Computed values

Task: estimate the HSE03 result for the (001) surface of V2NiSi2 [C2/m] (15.2 Å film).
Answer: work function 4.19 eV